Computed values

Q: What does HSE06-D3(BJ) on r2SCAN+rVV10 geometries give for a SnSe2-supported ZrSSe layer (S-Zr-Se upward) in AbC BaC registry (stacking written from the bottom layer up, anion sites capitalized, lattice mismatch fully accommodated by strain) (remark: not checked against measurements; sensitive to the layer spacing, which this method didn't relax)?
A: The energy referenced to the AbC AcB stacking order is -16.11 meV per unit cell.

Task: estimate the r2SCAN meta-GGA result for the Hf–O complex (Hf_Al–O_i) in α-Al2O3 (#167) (charge -1, C1 symmetry, local vibrational mode: the 3rd highest of 3) (remark: less sure, as it changed much in a smaller cell; may lie within the host's longitudinal optical band).
Answer: mode kinetic energy fraction on the defect O 0.19, kinetic energy fraction of the mode localized on an O atom near the defect 0.11, fraction of the mode's kinetic energy on one O atom 2.14 Å from the defect O atom 0.09 and fraction of the mode's kinetic energy on one O atom 2.20 Å from the defect O atom 0.04